[DFT-r2SCAN] H_i at the fcc Cu asymmetric Σ75 (3 -4 0)/(2 -11 10) GB (52.2° misorientation), site at rank 48 of 151 in descending stability according to a machine-learned interatomic potential, solute atoms per area 1.04 nm⁻²: closest H-Cu approach = 1.78 Å, net Bader charge of the H solute atom = -0.28 e, V_Voronoi(H solute) = 6.2 Å^3